the reaction Ir(C2H4)2(acac)(g) + 21/4 O2(g) → Ir(s) + 2 C2H4(g) + 4 CO2(g) + CO(g) + 7/2 H2O(g) (acac: acetylacetonate) was studied in RPBE//rev-vdW-DF2 (remark: this method missed its lab check, putting depositions too far uphill), where its ΔE_rxn (electronic) equals -20.82 eV, its Gibbs reaction energy at 200 °C, all gases at 1 bar each equals -23.87 eV, its Gibbs reaction energy at 300 °C, all gases at 1 bar each equals -24.49 eV and its Gibbs reaction energy at 400 °C, all gases at 1 bar each equals -25.10 eV.
a bilayer of H-WSeTe (Se-W-Te from the bottom) on H-WSeTe (Te-W-Se from the bottom) in AbA BcB stacking (sites labeled bottom to top, uppercase for anions and lowercase for cations) was studied in HSE06-D3(BJ) on r²SCAN+rVV10 geometries (remark: not checked against measurements), where its potential step (top vacuum minus bottom vacuum) equals -61.7 mV.
Within rev-vdW-DF2, an ordered monolayer of the carboxylic acid C19H38O2 (R-COOH → RCOO* + ½ H2, R = octadecyl) on bare Re(0001) (3.81 molecules per nm², 1 per cell) (remark: this kind of calculation missed its lab check; such tilts were far too large) is found to have a chain tilt angle from the surface normal of 48 deg.
Within r2SCAN meta-GGA, a complex of a substitutional Ge impurity and a substitutional O impurity (GeC–OC) in diamond (carbon) (charge -1, C1 symmetry, local vibrational mode: the only one, mainly a stretch of C-O) is found to have a fraction of the mode's kinetic energy on a C atom 1.30 Å from the defect's O atom of 0.52, a mode kinetic energy fraction on the defect O of 0.38 and an angular deviation from ⟨111⟩ of the motion of the oxygen atom in the defect of 3 deg.
Within r²SCAN+rVV10//rev-vdW-DF2, acac* + HCOOH* → Hacac* + HCOO* on Rh(100) (Hacac: acetylacetone (enol), acac: acetylacetonate) (remark: not checked against measurements) is found to have a reaction energy with each species adsorbed separately of -0.80 eV.
Within LAK on r²SCAN geometries, an O atom (neighbours Ga at 1.83 Å (which has 4 O), Ga at 1.87 Å (4 O), Zn at 1.93 Å (3 O); 2.88 Å from the defect) at an O vacancy holding two H (charge 0; as two H on metals; the missing O was bonded to 2 Ga and 1 Zn; nearest metals Ga at 1.8 Å, Ga at 2.1 Å, Zn at 2.1 Å, Ga at 3.5 Å and Zn at 3.7 Å) in amorphous Ga-Zn mixed oxide with a molar Ga-to-Zn ratio of 1:1 (remark: such values missed their lab check; a learned potential made the glass) is found to have an electric quadrupole coupling constant C_Q of the O-17 nucleus of 4.93 MHz and an asymmetry parameter η of the electric field gradient tensor of 0.14.
Within rev-vdW-DF2, the band of the antisymmetric C-H stretch of CH3 bonded to C (2 modes per cell) at the reacting site after the step N-H* + Si(nPr)(OMe)3 → N-Si(nPr)(OMe)2* + MeOH on β-Si3N4(0001) functionalized with NH2 at 6.0/nm² and NH at 6.0/nm² (cell area 1.5 nm²) (remark: such values missed their lab check in r2SCAN+rVV10; the product may have lower forms) is found to have an ω_harm (intensity-weighted mean) of 2992 cm⁻¹.
Within HISS + one-dimensional multiphonon theory with HSE06 coupling, Tc on the In site (TcIn) in zincblende indium phosphide (overall spin moment 2 μB when the defect charge is +2, 1 μB when it is +1) (remark: other routes probably dominate; such values missed their lab check badly, and real capture can be far faster) is found to have a direct multiphonon hole capture cross-section at 300 K, charge state +1 of 8.7e-20 cm².